| compound | space group | system | method | electron affinity [eV] |
|---|---|---|---|---|
| As2TeSe2(100) slab | C2/m, monoclinic | top layer Te, then As, from the bulk band edges | HSE06 | 4.14 |
| C16H12CdN10S2(010) slab | P-1, triclinic | top layer N, then C and S, from the bulk band edges | HSE06 | 3.40 |